DFT results

When the neutral P vacancy in a sheet of MoPBr (relative to the pure elements, supercell of 36 atoms) is calculated with GGA-PBE, the formation energy is 1.89 eV.

We ran PBE+D3(BJ) on the neutral Mo vacancy in WMoS3Se (space group Cm) (relative to the pure elements, supercell of 36 atoms) and found that its formation energy is 6.49 eV.

We ran GGA-PBEsol on a neutral O vacancy (4-fold site) in InMnO3 (space group P63/mmc) (30-atom cell, from the pure elements) (remark: not the ground state) and found that its formation energy is 4.26 eV.

When a neutral Ge vacancy (next to 2 Ge and 2 Sn) in SnSi2Ge3 (space group Imm2) (30-atom cell, from the pure elements) is calculated with SevenNet-l3i5 (machine-learned potential), the formation energy is 1.02 eV.

We ran PBE+D3(BJ) on a neutral Ti antisite on the Hf site in HfTiS2Se2 (space group P2/m) (relative to the pure elements, supercell of 24 atoms) and found that its formation energy is 0.78 eV.

We ran GGA-PBE on a neutral In vacancy (site 1 of 2) in InGaN2 (space group P3m1) (32-atom cell, from the pure elements) (remark: doubtful: it includes the strain energy of another functional's geometry) and found that its formation energy is 5.89 eV.

When the neutral K vacancy in KPt2S3 (space group R-3m) (relative to the pure elements, supercell of 24 atoms) is calculated with WC (remark: doubtful: it includes the strain energy of another functional's geometry), the formation energy is 3.33 eV.

We ran GGA-PBEsol on the neutral Zn vacancy in Zr4ZnGeC2 (space group P-6m2) (relative to the pure elements, supercell of 32 atoms) (remark: doubtful: it includes the strain energy of another functional's geometry) and found that its formation energy is 1.61 eV.